Computed values

When cadmium at a substitutional site in Si-I (q = +1, S = 3/2, approximately Td symmetry) is calculated with HSE06, the sum of Cd atomic spin populations is 0.37 electrons and the sum of Si atomic spin populations is 2.63 electrons.